Computed values

Q: What does rVV10 give for Tl2ZrBr6 (R-3)?
A: The average electron effective mass is 1.58 m₀.

Q: What does PBEsol give for triclinic Bi2Cs2O5 (#1)?
A: The average electron effective mass is 1.53 m₀.